Simulation summary

Crystal  Symmetry  Theory  Remark  Result
Mn4O7  P-1  r2SCAN+U  -  d ln M/d ln V 0.29; bulk modulus B 173 GPa
La3ScSb2  Immm, #71  r2SCAN+rVV10  -  distance between the nearest scandium and antimony atoms 3.18 angstrom; distance between the nearest lanthanum and scandium atoms 3.26 angstrom; distance between the nearest lanthanum and antimony atoms 3.31 angstrom
HfCoSi3  Cmmm, #65  r²SCAN  -  ρλ figure of merit along the worst transport axis 50.3 ×10⁻¹⁶ Ω m²
Sc4In  I4/mmm, #139  r²SCAN  -  distance between the nearest scandium and indium atoms 3.09 angstrom; nearest-neighbour spacing d(Sc–Sc) 3.26 angstrom
Pd5Zn4In  P4/mmm, #123  r²SCAN  -  imaginary part of the dielectric constant due to interband transitions at 0.5 eV 54; imaginary part of the dielectric constant due to interband transitions at 0.75 eV 31; imaginary part of the dielectric constant due to interband transitions at 1 eV 21; imaginary part of the dielectric constant due to interband transitions at 1.25 eV 13; imaginary part of the dielectric constant due to interband transitions at 1.5 eV 9.0; imaginary part of the dielectric constant due to interband transitions at 2 eV 6.5
PrNdNb2O8  I-4, #82  HSE  4f levels left out  theoretical direct gap Eg^dir 5.73 eV
AlGeTe  R-3m, #166  HSE  -  theoretical direct gap Eg^dir 1.26 eV; theoretical band gap including spin-orbit coupling 1.19 eV; theoretical SOC-corrected minimum direct gap 1.19 eV
MgCd5Cl12  C2/m, #12  r2SCAN+rVV10  -  average QTAIM charge of Mg 1.74 e; average QTAIM charge of Cd 1.21 e; average QTAIM charge of Cl -0.65 e